DFT results

Crystal  Symmetry  System  Method  Remark  Substitution energy E$_{sub}$ [eV]
BaSrMg$_2$Bi$_4$  No. 107  point defect $\mathrm{Pb_{Bi}}$ (site 2 of 3), 1/20 substitution  vdW-DF  doubtful: it includes the strain energy of another functional's geometry  1.02
melilite-type Sr$_2$MnGe$_2$OS$_6$  -  point defect $\mathrm{Cl_{O}}$, 1/4 substitution  PBEsol  not the ground state  3.14
CdGeP$_2$ chalcopyrite  -  point defect $\mathrm{Se_{P}}$, 1/16 substitution  LDA  doubtful: it includes the strain energy of another functional's geometry  0.37
InGa$_4$As$_2$Sb$_3$  No. 119  point defect $\mathrm{Sn_{Sb}}$ (next to 4 Ga), 1/15 substitution  r2SCAN  -  0.92
RbZn4P3  R-3m  S substituting for P (4-fold site), 1 in 12  PET-OMat-S (machine-learned potential)  -  -0.71
ordered Ta$_{0.875}$Nb$_{0.125}$N  No. 5  point defect $\mathrm{P_{N}}$ (site 4 of 4), 1/24 substitution  r2SCAN+D3(BJ)  -  3.16
Cu$_2$ZnSnS$_4$  No. 121  point defect $\mathrm{Hf_{Sn}}$, 1/4 substitution  r2SCAN-L  doubtful: it includes the strain energy of another functional's geometry  -2.90
chalcopyrite ZnSnAs$_2$  -  point defect $\mathrm{Zr_{Sn}}$, 1/8 substitution  r2SCAN+D3(BJ)  doubtful: it includes the strain energy of another functional's geometry  -0.65
Hf3AlN  Cmcm  B substituting for N, 1 in 6  HSE06  -  2.50
Ir3Si  I4/mcm  Ta substituting for Ir (13-fold site), 1 in 24  MACE-MPA-0 (machine-learned potential)  -  -0.96
PtZn$_2$Al  No. 194  point defect $\mathrm{Ge_{Al}}$, 1/8 substitution  PET-MAD-S 1.6 (machine-learned potential)  -  1.02
Ti$_3$Te  No. 1  point defect $\mathrm{Se_{Te}}$, 1/8 substitution  PBEsol  doubtful: it relaxed to a cell whose proportions differ from the given one's by over 8%  -0.99
Ir$_3$Zn$_7$  No. 2  point defect $\mathrm{Al_{Zn}}$ (site 4 of 4), 1/21 substitution  PET-OMat-S (machine-learned potential)  -  -0.61
RbPS$_3$  No. 71  point defect $\mathrm{Sb_{P}}$, 1/8 substitution  HSE06  doubtful: it includes the strain energy of another functional's geometry  1.33
Y4Ge7  P21  In substituting for Ge (site 2 of 7), 1 in 28  r2SCAN+D3(BJ)+SOC  doubtful: it includes the strain energy of another functional's geometry  0.62
K$_3$YB$_2$O$_6$  No. 58  point defect $\mathrm{P_{O}}$ (site 2 of 2), 1/24 substitution  PBEsol  -  6.38